{"formula": "K2CuTaSe4", "sg": "Fddd", "xc": "DD-r²SCANH with spin-orbit coupling", "offset of the lowest direct gap above the band gap computed with DD-r²SCANH [eV]": 0.08}
{"formula": "AgCu2TaS4", "sg": "P-42m", "xc": "DD-r²SCANH with spin-orbit coupling", "offset of the lowest direct gap above the band gap computed with DD-r²SCANH [eV]": 0.57}
{"formula": "K2AgTaS4", "sg": "Fddd", "xc": "DD-r²SCANH with spin-orbit coupling", "offset of the lowest direct gap above the band gap computed with DD-r²SCANH [eV]": 0.00}